Calculated properties

[r2SCAN+U] La₂Ni₂O₅ (space group P4₂/m): mean longitudinal polar phonon = 50 meV
[DFT-r2SCAN] SiPN₃ (space group P2₁): mean longitudinal polar phonon = 117 meV
[DFT-r2SCAN] La2Pt2O7 (space group Fd-3m): mean longitudinal polar phonon = 40 meV
[DFT-r2SCAN] BaSr₄Au₂O₈ (space group I4/mmm): mean longitudinal polar phonon = 44 meV
[r2SCAN+rVV10 and r2SCAN] W2MoSe2S4 (space group P-6m2): mean longitudinal polar phonon = 38 meV
[DFT-r2SCAN] Ca₃BN₃ (space group P4/mmm): mean longitudinal polar phonon = 59 meV
[DFT-r2SCAN] Sc₂O₂S (space group P3̄m1): mean longitudinal polar phonon = 68 meV
[DFT-r2SCAN] cubic Na₃PSe₄: mean longitudinal polar phonon = 19 meV
[r2SCAN+rVV10 and r2SCAN] SbSBr (space group Pnma): mean longitudinal polar phonon = 18 meV
[r2SCAN+rVV10 and r2SCAN] BiInTe (space group Pnma): mean longitudinal polar phonon = 17 meV
[DFT-r2SCAN] Cu2SiTe2Se (space group Cmc21): mean longitudinal polar phonon = 32 meV
[r2SCAN+rVV10 and r2SCAN] SrCuScTeSe₂ (space group Cmcm): mean longitudinal polar phonon = 25 meV